DFT results

DFT-r2SCAN run on DyAlB4 (P6/mmm), (10-11) face finished: work function = 3.46 eV
DFT-r2SCAN run on CoNi2 (Pnma) finished: volumetric mass density = 9.24 g cm⁻³, signed distance to the hull of all other phases (positive above) = 10 meV/atom, cohesive energy = 4.66 eV/atom, DOS(E_F) = 0.65 per eV per atom
DFT-HSE06 run on Ca2Si5N8 (Cc) finished: calculated lowest direct bandgap = 4.89 eV
DFT-r2SCAN run on Cr2O3F (Amm2) finished: formation energy from the elements = -2.46 eV/atom
DFT-r2SCAN run on LiBiS2 (Fd-3m) finished: volumetric mass density = 5.38 g cm⁻³, signed distance to the hull of all other phases (positive above) = -4 meV/atom, cohesive energy = 3.29 eV/atom
r2SCAN+U run on Ti3Ta6O14 (P-1) finished: formation energy from the elements = -2.79 eV/atom
Boltzmann equation in the hybrid HSE06 run on MgBe2O3 (Imm2), temperature: 300 finished: direction-averaged lattice thermal conductivity κ_lat at 300 K from the HSE06 phonon BTE = 47.49 W/(m K), lowest directional lattice thermal conductivity at 300 K from the Boltzmann transport equation with HSE06 = 39.31 W/(m K), κ_L,max/κ_L,min at 300 K (HSE06, BTE) = 1.58, average phonon linewidth as a percentage of frequency at 300 K from a BTE calculation at the HSE06 level = 0.58 %, HSE06 BTE fraction of phonon thermal conductivity arising from intermode tunneling at 300 K = 0.69 %
r2SCAN+U run on AlCrMoO6 (P42nm) finished: mean atomic volume = 9.9 Å^3/atom
DFT-HSE06 run on LiTaO2 (P63/mmc) finished: mean atomic volume = 9.4 Å^3/atom
r2SCAN+rVV10 run on ZnGa2SnAs4 (I-4) finished: modulus of rigidity (G) = 41 GPa, Young's modulus = 104 GPa
r2SCAN+rVV10 run on Cs3TaTe4 (Pnma) finished: volumetric mass density = 4.94 g cm⁻³, signed distance to the hull of all other phases (positive above) = -95 meV/atom, cohesive energy = 3.63 eV/atom
DFT-r2SCAN run on BaLaScZrO6 (Pmc21) finished: compression modulus = 159 GPa
DFT-r2SCAN run on SrC3Br (P-3m1) finished: net spin moment = 0.00 μ_B/atom
PBE0 run on erbium orthoborate (ErBO3) (P-1) finished: volumetric mass density = 7.59 g cm⁻³, signed distance to the hull of all other phases (positive above) = 66 meV/atom
Boltzmann equation in r2SCAN, with Al's mass set to 69.7 run on Ra3AlN3 (P63/m), temperature: 300, mass of: Al, mass: 69.7 finished: mean fractional linewidth ⟨Γ/ω⟩ at T = 300 K from the phonon BTE (r2SCAN, one element assigned a different mass) = 3.70 %, coherence fraction κ_C/(κ_P + κ_C) at 300 K from r2SCAN BTE calculations with one element's mass modified = 6.17 %, 4-phonon to total scattering rate ratio τ_4ph⁻¹/τ_tot⁻¹ for heat-carrying modes with one element's mass rescaled (phonon BTE, r2SCAN, 300 K) = 7.0 %, mean free path above which phonons carry half of the heat at 300 K (Boltzmann transport equation, r²SCAN, altered mass for one element) = 32.3 nm
DFT-r2SCAN run on ZnFe2S3 (Cmc21) finished: modulus of rigidity (G) = 25 GPa, Young's modulus = 67 GPa
DFT-HSE06 run on Cs4Tl2Ti2O7 (P21/c) finished: calculated lowest direct bandgap = 3.65 eV, calculated fundamental gap including spin–orbit effects = 3.54 eV
DFT-r2SCAN run on ScTi7O12 (Pca21) finished: largest atom-resolved magnetic moment = 0.63 μ_B, spontaneous magnetization = 0.27 T, magnitude of the spin polarization at the Fermi level = 94 %, E(lowest non-FM order) − E(FM) = 16 meV per magnetic atom
DFT-r2SCAN run on Mn4Fe8GeSi3 (R-3m) finished: volumetric mass density = 7.79 g cm⁻³, signed distance to the hull of all other phases (positive above) = 111 meV/atom, cohesive energy = 4.38 eV/atom, DOS(E_F) = 0.54 per eV per atom
DFT-r2SCAN run on LiMg2Al3Te7 (C2) finished: formation energy from the elements = -0.79 eV/atom
r2SCAN+rVV10 run on Cs3In5F12 (Im-3m) finished: current spin polarisation (positive for majority spin) = 0.00 %, Fermi velocity (RMS average) = 4.86 10⁵ m/s, lowest Drude plasma frequency in any crystal direction = 2.54 eV, resistivity–mean free path product = 37.7 10⁻¹⁶ Ω m², (ρλ)_min (best transport axis) = 37.7 10⁻¹⁶ Ω m², ρ_0λ along the worst transport axis = 37.7 10⁻¹⁶ Ω m²
DFT-r2SCAN run on InSbTe3 (R3m) finished: volumetric mass density = 5.60 g cm⁻³, signed distance to the hull of all other phases (positive above) = 35 meV/atom, cohesive energy = 2.61 eV/atom
DFT-PBEsol run on Mo3B4 (Immm), (121) face finished: work function = 4.87 eV
DFT-HSE06 run on ordered Ge0.75Si0.25O2 (Cmmm) finished: calculated lowest direct bandgap = 4.51 eV, calculated fundamental gap including spin–orbit effects = 4.51 eV
DFT-r2SCAN run on PZT 75/25 (Pb4Zr3TiO12) (Pm), (100) face (remark: may be polar) finished: specific surface energy = 1.06 J/m2
G0W0@r2SCAN run on RuCuZn4 (Amm2) finished: inelastic lifetime τ of 2 eV electrons in the G0W0 approximation = 6.1 fs, G0W0 electron inelastic mean free path at 2 eV = 5.1 nm, G0W0 electron inelastic mean free path at 5 eV = 2.3 nm, quasihole lifetime at 2 eV from one-shot GW = 3.2 fs, inelastic mean free path (IMFP) of 2 eV holes from G₀W₀ = 0.9 nm
DFT-r2SCAN run on BeCdZn2P4 (Pc) finished: mean atomic volume = 17.2 Å^3/atom
r2SCAN+U, with HSE06's ε∞ run on CaCoTi2O6 (R3) finished: ε(0) = 30.1
HSE06 with independent particles run on CrTiNbO6 (P-421m), wavelength: 193 finished: absorption coefficient α at λ = 193 nm from the HSE06 band structure = 85.36 per μm, ε_∞ (HSE06-IPA) = 5.23, Abbe number from the HSE06 band structure = 18.0
DFT-r2SCAN run on Cu7MgGe8O24 (P2/m) finished: modulus of rigidity (G) = 30 GPa, Young's modulus = 74 GPa
r2SCAN+rVV10 run on ordered BiSb0.5As0.5 (Fd-3m) finished: modulus of rigidity (G) = 40 GPa, Young's modulus = 99 GPa
r2SCAN+U run on BiCu2O4 (C2/c) finished: mean atomic volume = 11.6 Å^3/atom